Si–N bond cleavage in the silicon nitride cluster model Si(NH2)(OH)2-NH2 by two HF molecules in aqueous solution, 3 extra explicit H2O, [preassociated etchant] = 1 M, associative mechanism; DLPNO-CCSD(T)/CBS//B3LYP-D4 plus ωB97M-V/SMD solvation (remark: this method missed its lab check; ωB97M-V's Si-N barriers are far below those from measured etch rates); Gibbs energy barrier at 25 °C (largest rise from the reactants or any minimum reached first): 40.4 kJ/mol; log10 of the Eyring rate per bond in s⁻¹ (25 °C, 1 mol/L of preassociated etchant): 5.7
polar-oriented Al0.25Ga0.75N with Si3N4 overlayers, Si atom (bonded to 4 N at 1.66 to 1.76 Å; 3.4 Å from the defect's centre; 3.3 Å into the amorphous Si3N4 from the interface at the N face (000-1) of Al0.25Ga0.75N) at an N vacancy (charge -1; 4.0 Å into the amorphous Si3N4 from the interface at the N face (000-1) of Al0.25Ga0.75N) in a stack; HSE06 ΔSCF (remark: atoms' shifts narrowly missed their lab check; one small model of the interface; a bond of the stack has broken; the frozen core made Si's shifts 12% too large in test molecules); core-level Si 2p binding-energy shift (relative to the same atom without the defect): -0.32 eV
gas-phase dissociative electron attachment e⁻ + Nb(O)Et3 → NbEt3⁻ (rearranged) + O; ωB97M-V//ωB97X-D3(BJ) (remark: not checked against measurements); thermochemical threshold energy at 0 K: 7.26 eV
amorphous InGaZnO4 with 6.9 OH/nm², band of the bend of OH bonded to Ga and W (the higher in wavenumber of 2 such; one mode per cell) at the reacting site before the step O-WF5* + H2O → O-WF4(OH)* + HF (earlier: WF6 binds at O-H and loses F as HF), computational cell 1.2 nm² in area; r2SCAN+rVV10 (remark: not checked against measurements; one small patch, and a learned potential made the glass); infrared intensity (per cell, field normal to the surface): 20 km/mol
Ru_5 on Si(111) terminated with 1 ML CH3, counted as one CH3 per top Si atom, minimum-energy surface-parallel geometry; r2SCAN+rVV10 (remark: may include a change of the surface itself; an atom lies within the surface; the lowest form lies wholly beneath the top layer; the flat form isn't level); shortest Ru-Ru distance within the cluster: 2.74 Å; shortest distance to a surface Si atom: 2.30 Å; net Hirshfeld spin moment on the cluster: 0.1 μB; adhesion energy against the free cluster frozen in this shape (positive if bound): 22.34 eV
HBr adsorbed on hydroxylated monoclinic ZrO2(-111), with 2.3 terminal OH, 2.3 bridging OH and 2.3 H2O per nm², coverage 0.75 per nm², reacted: split into Br (on Zr) and H (on O), 1 Br-H bond opened; HSE06-D3//r2SCAN+rVV10 (remark: not checked against measurements; other products may be lower); reactive adsorption energy from the gas (negative if exothermic): -1.83 eV
amorphous Ga-Zn oxide (Ga:Zn = 1:5), Zn atom (bonded to 4 O and 1 H; to 4 O without the defect; 2.24 Å from the defect) at interstitial H (charge -1; as H on metal; nearest metals Zn at 1.7 Å, Ga at 1.8 Å, Zn at 2.2 Å, Zn at 3.0 Å and Zn at 3.1 Å); LAK on r2SCAN geometries (remark: such values missed their lab check; a learned potential made the glass; usually not the lowest form at this charge; the sign means little, as η is near 1); quadrupole coupling C_Q of ⁶⁷Zn: 18.7 MHz
NiSi(010) slab with one S atom substituted at the Ni site 5.0 Å below its Ni/Si-terminated surface, b < a < c setting; RPBE on rescaled rev-vdW-DF2 geometries (remark: the same calculation in rev-vdW-DF2 missed its lab check on pure metals); substitution energy (S taken from gaseous H2S minus H2, Ni returned to ferromagnetic solid Ni): 3.62 eV